DFT results

[r2SCAN] Nb8 Ta1 (I4/mmm, tetragonal), Ru in dilute solid solution: heat of solution of Ru = -1.15 eV, heat of solution of Ru at saturation = 0.27 eV, change of volume by one atom of Ru = -5.8 Å³
[r2SCAN] ScHf6N8 (Fm-3m), dilute Ru solute: heat of solution of Ru = 1.07 eV, heat of solution of Ru at saturation = 1.07 eV, change of volume by one atom of Ru = -3.8 Å³
[r2SCAN] Zr7N8 (P-1), dilute Ru solute: heat of solution of Ru = 1.61 eV, heat of solution of Ru at saturation = 1.67 eV, change of volume by one atom of Ru = -4.5 Å³
[r2SCAN] Ta4C2N (R-3m), dilute Ru solute: heat of solution of Ru = 1.30 eV, heat of solution of Ru at saturation = 1.56 eV, change of volume by one atom of Ru = -2.7 Å³
[r2SCAN] B3 Mo1 (R-3m, rhombohedral), Ru in dilute solid solution: heat of solution of Ru = 0.60 eV, heat of solution of Ru at saturation = 1.54 eV, change of volume by one atom of Ru = -0.3 Å³
[PBEsol] C1 Hf3 Si1 (Cmcm, orthorhombic), Ru in dilute solid solution: heat of solution of Ru = 0.38 eV, heat of solution of Ru at saturation = 1.45 eV, change of volume by one atom of Ru = 1.5 Å³
[r2SCAN] Ta3 W1 (Immm, orthorhombic), Ru in dilute solid solution: heat of solution of Ru = -1.31 eV, heat of solution of Ru at saturation = 0.01 eV, change of volume by one atom of Ru = -3.1 Å³
[r2SCAN] V5SiC2 (I4/mcm), dilute Ru solute: heat of solution of Ru = 1.09 eV, heat of solution of Ru at saturation = 2.03 eV, change of volume by one atom of Ru = 0.9 Å³